First-principles data

crystal	symmetry	functional	result
V1 Zn13	C2/m	r2SCAN	ρλ along the worst axis 29.3 ×10⁻¹⁶ Ω m²
As3 Sb1 Se6	P2_1/m	r2SCAN+rVV10	average electron effective mass 0.28 m0
Cu1 Gd1 Si1	P6_3/mmc	r2SCAN	mean atoms-in-molecules (AIM) charge on Gd 1.61 e; mean atoms-in-molecules (AIM) charge on Cu -0.62 e; mean atoms-in-molecules (AIM) charge on Si -0.99 e
C1 Fe2 Ge2 Sc2	C2/m	r2SCAN	largest local spin moment inside an integration sphere 2.17 μB
Au1 In1 Y1	P-62m	r2SCAN	C_abs/V of a small sphere in water (400–700 nm) 15 μm²/μm³; C_abs/V of a small sphere in water (700–1350 nm) 3.7 μm²/μm³
Fe3 Hf2 Si1	P6_3/mmc	r2SCAN	ε″ (interband, 0.5 eV) 55; ε″ (interband, 0.75 eV) 43; ε″ (interband, 1 eV) 41; ε″ (interband, 1.25 eV) 35; ε″ (interband, 1.5 eV) 35; ε″ (interband, 2 eV) 25
Cl2 Eu1 F2 Sr1	P4mm	r2SCAN	average volume per atom 19.6 Å³/atom
C8H12O6P2	P2_1/c	r2SCAN+rVV10 shifted to the HSE06 gap	n(0) 1.68; high-frequency dielectric constant ε∞ 2.83; refractive index n (λ = 589 nm) 1.71; long-wavelength birefringence 0.152; birefringence (λ = 589 nm) 0.170; Abbe's number 33